Task: estimate the r2SCAN+rVV10 result for (In₂O₃)₀.₅(Al₂O₃)₀.₁₉₅(ZrO₂)₀.₃₀₅ glass (remark: a learned potential made the glass).
Answer: density (d) 5.781 g/cm³, Young's modulus E 105 GPa, ⟨CN_cation⟩ 5.44, average nearest-neighbor bond length 2.077 Å and formation energy relative to the pure elements -2.47 eV atom⁻¹

Task: estimate the DFT (r2SCAN) result for (ZnO)₀.₄₇₉(In₂O₃)₀.₁₉₈(SnO₂)₀.₂₀₄(ZrO₂)₀.₁₂ glass (remark: a learned potential made the glass).
Answer: dielectric constant κ (static) 15.6

Q: What does r2SCAN with HSE06's shift give for amorphous Ti56Zr35Al9 oxide (remark: a learned potential made the glass)?
A: The calculated Eg (Tauc) is 4.28 eV and the index of refraction at 633 nm is 2.258.

Q: What does r2SCAN with HSE06's shift give for HfO₀.₉₁₈N₀.₇₂₁ glass (remark: a learned potential made the glass)?
A: The calculated Eg (Tauc) is 3.28 eV and the index of refraction at 633 nm is 2.422.

Q: What does r2SCAN with HSE06's shift give for (HfO₂)₀.₅₃(GeO₂)₀.₂₈(ZnO)₀.₁₉ glass (remark: a learned potential made the glass)?
A: The calculated Eg (Tauc) is 4.99 eV and the index of refraction at 633 nm is 1.971.

Task: estimate the r2SCAN with HSE06's shift result for In₁₇Si₆Sb₂₀Se₅₇ glass (at.%) (remark: a learned potential made the glass; this method failed a lab check: Tauc gap, between like materials).
Answer: calculated Eg (Tauc) 1.23 eV

Task: estimate the r2SCAN with HSE06's shift result for (SnO₂)₀.₇₃₈(ZnO)₀.₁₃₃(SiO₂)₀.₁₀₃(In₂O₃)₀.₀₂₆ glass (remark: a learned potential made the glass).
Answer: calculated Eg (Tauc) 2.33 eV and index of refraction at 633 nm 2.020

Q: What does r2SCAN+rVV10 give for (In₂O₃)₀.₅₈₃(Al₂O₃)₀.₂₆₉(ZnO)₀.₁₄₈ glass (remark: a learned potential made the glass)?
A: The density (d) is 5.796 g/cm³, the Young's modulus E is 107 GPa, the ⟨CN_cation⟩ is 5.08, the average nearest-neighbor bond length is 2.050 Å and the formation energy relative to the pure elements is -2.17 eV atom⁻¹.

Q: What does r2SCAN with HSE06's shift give for (ZnO)₀.₇₁(ZrO₂)₀.₂₉ glass (remark: a learned potential made the glass)?
A: The index of refraction at 633 nm is 2.069.

Q: What does r2SCAN+rVV10 give for Ge₄₂As₁₃Se₄₅ glass (at.%) (remark: a learned potential made the glass)?
A: The density (d) is 4.699 g/cm³, the Young's modulus E is 29.5 GPa, the ⟨CN⟩ is 2.97, the average nearest-neighbor bond length is 2.454 Å and the formation energy relative to the pure elements is -0.0977 eV atom⁻¹.

Q: What does r2SCAN with HSE06's shift give for Ge₅₀Si₁₄Te₁₅Se₂₁ glass (at.%) (remark: a learned potential made the glass)?
A: The index of refraction at 1550 nm is 4.086.

Task: estimate the r2SCAN+rVV10 result for Hf₀.₆₈Ba₀.₃₂O₀.₇₃₈N₀.₆₂₈ glass (remark: a learned potential made the glass).
Answer: density (d) 8.048 g/cm³, Young's modulus E 92.6 GPa, ⟨CN_cation⟩ 5.83, average nearest-neighbor bond length 2.368 Å and formation energy relative to the pure elements -2.62 eV atom⁻¹

Q: What does DFT (r2SCAN) give for Co₅₀Fe₂₁Nb₁₂Si₁₇ glass (at.%) (remark: a learned potential made the glass)?
A: The density (d) is 7.879 g/cm³, the ⟨CN⟩ is 12.5, the average nearest-neighbor bond length is 2.581 Å and the formation energy relative to the pure elements is -0.0974 eV atom⁻¹.

Q: What does r2SCAN+rVV10 give for Ge₁₇Se₁₆S₆₇ glass (at.%) (remark: a learned potential made the glass)?
A: The density (d) is 2.692 g/cm³, the Young's modulus E is 10.3 GPa, the ⟨CN⟩ is 2.34, the average nearest-neighbor bond length is 2.204 Å and the formation energy relative to the pure elements is -0.0911 eV atom⁻¹.

Task: estimate the a learned potential result for (Al₂O₃)₀.₃₅₁(SiO₂)₀.₆₄₉ glass.
Answer: mass per unit volume 2.511 g/cm³, total atom concentration 74.85 atoms/nm³ and ⟨CN_cation⟩ 4.155

Task: estimate the r2SCAN+rVV10 result for (In₂O₃)₀.₅₂₇(ZnO)₀.₃₅₁(GeO₂)₀.₁₂₂ glass (remark: a learned potential made the glass).
Answer: density (d) 6.457 g/cm³, Young's modulus E 97.6 GPa, ⟨CN_cation⟩ 5.23, average nearest-neighbor bond length 2.102 Å and formation energy relative to the pure elements -1.73 eV atom⁻¹